Calculated properties

r²SCAN gives ScCu2AgGa2 in P-3m1 a states at the Fermi level of 0.45 per eV per atom.